Computed values

Compound; Space group; Method; Remark; net magnetization [Bohr magnetons per atom]
LaSi2; P42/mmc; r2SCAN; -; 0.00
Nb4Ta4Ge3C6; P-6m2; r2SCAN; -; 0.00
lithium aluminate; I-42d; r2SCAN+U; -; 0.00
lithium perrhenate; C2/m; r2SCAN; -; 0.00
MgSc2Nb4S3; I4/mmm; r2SCAN+rVV10; -; 0.00
CuPb4Cs3F12; P2/m; PBE0; -; 0.00
Be2SiC2; Ibca; r2SCAN; -; 0.00
AcTe3; Cmcm; r2SCAN+D4; -; 0.00
Mg12Cd5GaSe6S12; Cm; HSEsol; -; 0.00
inverse spinel magnesium gallate; P4_122; HSE06; -; 0.00
LiBiO4H2; Pm; r2SCAN+D4; -; 0.00
Mo3Mg3O8; P2_1; r2SCAN+U; -; 0.00
AgGePH3I3; Cc; HSE06; -; 0.00
SnInF5; P2/c; r2SCAN; -; 0.00
Ta4Ni5Ba10O30; R-3m; r2SCAN+U; -; 0.00
MgLiB3C3; P6_322; r2SCAN+rVV10; -; 0.00
InHgPSe; R3m; r2SCAN+rVV10; -; 0.00
CrSc22GdTe12Se24; Pm; r2SCAN+rVV10; the magnetic order is undecided; 0.07
Ag2GeS3; Cmc2_1; HSE06; -; 0.00
PtFeP6; C2/m; r2SCAN; -; 0.00
Fe3Mn3Zr4Si2; P-6m2; r2SCAN; -; 0.46
orthorhombic lanthanum indate; Pnma; HSEsol; -; 0.00
TaCr15LaSr15O64; P-4; r2SCAN; -; 0.00
CaHf31C16N16; R3m; r2SCAN; -; 0.00